Calculated properties

Crystal & Case & Functional & Remark & Mean nearest-neighbor cation–anion distance in cation layer 7 from the face with higher E$_{vac}$ [Å] & Mean nearest-neighbor cation–anion distance in cation layer 8 from the face with higher E$_{vac}$ [Å] \\
\hline
a free-standing (110) film of 8 cation layers cut from monoclinic (P21/c) Hf0.5Zr0.5O2 & Hf and Zr in alternate planes, with 1 NH3 taken up on each face per 38 Å² cell & r2SCAN+rVV10 & not checked against measurements; sensitive to the arrangement of H & 2.132 & 2.091 \\